* Mg3VO4 [P2/c]: DFT (HSE06) band gap of the HSE06 run from which G0W0 starts 3.37 eV
* Cu4 Mo5 O17 [P-1]: r²SCAN+U+rVV10 bulk modulus 85 GPa
* Ir2 Li1 Os1 [Imm2]: r2SCAN volume 14 Å³/atom
* Fe3 Ge1 Rh4 [P4/mmm]: r2SCAN gain of a non-collinear order over the lowest collinear one 4.3 meV per magnetic atom, gain of a non-collinear order with the crystal held 4.6 meV per magnetic atom, gain of a non-coplanar order over the lowest flat or collinear one 0.0 meV per magnetic atom, gain of the lowest order found, collinear or not, over the try's own 4.3 meV per magnetic atom, lead of the lowest order, collinear or not, over parallel spins 6 meV per magnetic atom
* C1 Mg1 Th1 [P4/nmm]: r2SCAN energy of formation -0.3 eV/atom
* Li3Pd4Bi [I4/mmm]: r2SCAN energy of formation -0.4 eV/atom
* RhB [P-6m2]: r2SCAN bulk modulus 284 GPa
* Mg2 O5 W1 [C2/c]: r2SCAN density 5.91 g/cm³, cohesive energy 5.87 eV/atom; vs observed: Mg2 O5 W1 (monoclinic): density 5.6 g/cm³
* MgGaF5 [C2/c]: HSE06 calculated band gap 8.1 eV
* Co2 Er2 Fe1 [Immm]: r2SCAN shear modulus 30 GPa, Young's modulus 82 GPa
* N1 Ti2 [P-31m]: r2SCAN bulk modulus 212 GPa
* SiSe [Fm-3m], (100) surface: r²SCAN+rVV10 ionization energy 3.8 eV